Formula, Space group, Case, Method, Remark, Result
CaCoRuGe2, I-4m2, -, optB86b-vdW, -, DOS within ~0.2 eV of EF 0.592 states/eV per atom
Fe2P-type Pd2Ge, -, +2% biaxial strain in the (0001) plane, r²SCAN, -, DOS within ~0.2 eV of EF 0.235 states/eV per atom; strain energy 4.889 meV per atom; direction-averaged in-plane stress σip (positive for tension) 1.985 GPa
Mg2PbSiBi4, I-4, -, PBEsol, -, DOS within ~0.2 eV of EF 0.093 states/eV per atom
Hf2TaNi, P4/mmm, -, PBEsol, -, DOS within ~0.2 eV of EF 0.782 states/eV per atom; Fermi-surface average of vF 3.648 10⁵ m/s; isotropic shear modulus μ (Hill approximation) 47.25 GPa; Young's modulus (Voigt–Reuss–Hill average) 129.0 GPa; elastic modulus C11 242.3 GPa; elastic modulus C12 94.73 GPa
CaScAu2Ga2, P-3m1, at 4 GPa, r²SCAN, -, DOS within ~0.2 eV of EF 0.359 states/eV per atom
Ni4LiSb, C2/m, -, r²SCAN, -, DOS within ~0.2 eV of EF 0.761 states/eV per atom
Ti5S4, I4/m, -, LDA, -, DOS within ~0.2 eV of EF 0.817 states/eV per atom
VS, Pnma, "+1% biaxial strain in the (001) plane, other dimensions held", PBEsol, -, DOS within ~0.2 eV of EF 0.921 states/eV per atom; strain energy 3.136 meV per atom; direction-averaged in-plane stress σip (positive for tension) 3.727 GPa
FeGeF6, R-3, -, PBEsol, -, DOS within ~0.2 eV of EF 0.642 states/eV per atom; near-EF spin polarization -100 %; isotropic shear modulus μ (Hill approximation) 26.15 GPa; Young's modulus (Voigt–Reuss–Hill average) 60.17 GPa; elastic modulus C11 52.88 GPa; elastic modulus C12 -3.00 GPa
ZnIn2, Cmmm, on the lattice of MgIn2, vdW-DF3-opt1, -, DOS within ~0.2 eV of EF 0.443 states/eV per atom
Au3AsSe4, P-43m, -, LDA+SOC, -, DOS within ~0.2 eV of EF 0.542 states/eV per atom
CoPt2Al4, R-3m, +1.2% biaxial strain in the (0001) plane, LDA, -, DOS within ~0.2 eV of EF 0.198 states/eV per atom
CaCo2Si2, I4/mmm, +2.4% biaxial strain in the (001) plane, r²SCAN, -, DOS within ~0.2 eV of EF 0.446 states/eV per atom; strain energy 14.35 meV per atom; direction-averaged in-plane stress σip (positive for tension) 6.244 GPa
Y2LaSi6, P6/mmm, on the lattice of Ca2LaSi6, PBEsol, doubtful, DOS within ~0.2 eV of EF 0.562 states/eV per atom
ZrMoSe4, P-6m2, on the lattice of TiMoSe4, r2SCAN+rVV10, -, DOS within ~0.2 eV of EF 0.190 states/eV per atom
RhSi2, Fm-3m, -, r²SCAN, -, DOS within ~0.2 eV of EF 0.313 states/eV per atom; Fermi-surface average of vF 8.989 10⁵ m/s